According to rev-vdW-DF2, GeSi6C3 [#160] (remark: doubtful: the cells may differ in a second way, such as a distortion that only some of them made, so their differences needn't come from the stated change) has a N(E) within ~0.2 eV of EF of 0.291 states/eV per atom.

According to r2SCAN+SOC, Ta2WMo6 [#12] (uniaxially strained by +2% along [001]) has a N(E) within ~0.2 eV of EF of 0.453 states/eV per atom.

According to vdW-DF2, RuRh2In3 [#123] has a N(E) within ~0.2 eV of EF of 0.355 states/eV per atom.

According to r2SCAN-L, YCu2AlGa [#107] (at p = 5 GPa) has a N(E) within ~0.2 eV of EF of 0.490 states/eV per atom.

According to HSE12s, Cd6Zn [#148] (remark: doubtful) has a N(E) within ~0.2 eV of EF of 0.414 states/eV per atom.

At the HSE06 level, RhPdIn2 [#225] shows a N(E) within ~0.2 eV of EF of 0.399 states/eV per atom, an average Fermi velocity of 8.744 10⁵ m/s, an isotropic shear modulus μ (Hill approximation) of 26.12 GPa, a Young's modulus (Voigt–Reuss–Hill average) of 74.05 GPa, a total energy with respect to the P4/mmm structure (form 1) of 11.39 meV/atom and a Poisson's ratio νH in the Hill approximation of 0.418.

According to r2SCAN+rVV10, Sr4Ni3P [Pmm2] has a N(E) within ~0.2 eV of EF of 0.504 states/eV per atom.

According to HSE03, TaS2 (tantalum disulphide) [#166] (uniaxially strained by -3% along [11-20]) has a N(E) within ~0.2 eV of EF of 0.419 states/eV per atom and an average Fermi velocity of 6.249 10⁵ m/s.